compound  space group  functional  result  observed
CsK₂Fe₃(P₂O₇)₂Cl  P-1  r2SCAN+U  linear pressure coefficient of Eg -42.7 meV/GPa; computed band gap volume deformation potential 1.93 eV; computed aV (lowest direct gap) 1.94 eV; d ln μ/d ln V of the magnetic moment μ 0.01; bulk modulus of elasticity 45.1 GPa  -
Pd₅AuBi  P4/mmm  r2SCAN  resistivity–mean free path product along the worst axis 12.7 ×10⁻¹⁶ Ω m²  -
MgMn₂FeC  P4/mmm  r2SCAN  d ln μ/d ln V of the magnetic moment μ 1.14; bulk modulus of elasticity 98.4 GPa  -
CuBeP  P4/nmm  r2SCAN  density of states effective mass for electrons 0.58 mₑ; effective density of states in the conduction band at room temperature 1.1e+19 cm^-3; energy difference between the first and second conduction bands 0.75 eV; hole effective mass 0.22 mₑ; hole density-of-states effective mass 0.48 mₑ; effective density of states in the valence band at room temperature 8.4e+18 cm^-3  -
cubic KMnF₃  -  r2SCAN+U shifted to the HSE06 gap  RI (long-wavelength limit) 1.47; electronic contribution to the dielectric constant 2.16; refractive index at 589 nm 1.48; Abbe value 74; photon energy at which the direct absorption coefficient reaches 1 μm⁻¹ 6.21 eV; computed absorption onset energy minus bandgap 1.10 eV  refractive index 1.4543 (cubic, at 435.8 nm, 298 K), electronic permittivity 2.1 (cubic perovskite)
K₃TiCl₆  P2₁/c  r2SCAN+U+rVV10  conduction-band effective mass 13.00 mₑ  -
ScZr₂Rh₉  P4/mmm  r2SCAN  C11 319 GPa; C12 173 GPa; C13 171 GPa; C33 318 GPa; C44 142 GPa; C66 142 GPa  -
Rb₂TeI₄  I4/mmm  r2SCAN+rVV10  energy above the convex hull 31 meV per atom; energy of cohesion 2.45 eV/atom; ρ 4.18 g/cc; energy of formation including the spin-orbit interaction -1.016 eV/atom  -
Ca3AgAu3  Imm2  r2SCAN  volume-normalised absorption cross-section of a small spherical particle in water over 400–700 nm 33 μm²/μm³; volume-normalised absorption cross-section of a small spherical particle in water over 700–1350 nm 7.5 μm²/μm³  -
SrAg4Ga2  Cmmm  r2SCAN  cell volume per atom 20.6 Å³ per atom  -
Y₃Pd₃In₂Sn  Amm2  r2SCAN  incompressibility 98 GPa  -
Lu₂OsAg  Fm-3m  r2SCAN  bare conduction-electron plasma energy Ep 5.30 eV; lowest bulk plasmon energy 11.21 eV; plasmonic FOM (−Re ε/Im ε) at 633 nm 0.32; total solar absorptance of an opaque surface 43 %; luminous transmittance T_lum for a 10 nm thin film 34 %; average interband ε₂ between 800 and 2500 nm 22  -
BiRhTiO₆  P312  r2SCAN  cell volume per atom 11.8 Å³ per atom  -
Bi2Sn2Se5  P-3m1  r2SCAN+rVV10  conduction-band effective mass 0.22 mₑ  -
C₂₂H₂₄N₄O₁₀  P-1  r2SCAN+rVV10 shifted to the HSE06 gap  photon energy at which the direct absorption coefficient reaches 1 μm⁻¹ 3.16 eV; computed absorption onset energy minus bandgap 0.06 eV; photon energy at which the direct absorption coefficient reaches 10 μm⁻¹ 3.51 eV; optical absorption coefficient for vertical transitions at a wavelength of 589 nm 0.00 per μm; maximum theoretical PV efficiency for a 0.5-micrometer-thick absorber (direct absorption only) 3.0 %  -
Lu2MnTiO6  P21/c  r2SCAN+U shifted to the HSE06 gap  RI (long-wavelength limit) 2.17; electronic contribution to the dielectric constant 4.73; refractive index at 589 nm 2.26; long-wavelength Δn 0.071; 589 nm birefringence 0.092; Abbe value 17  -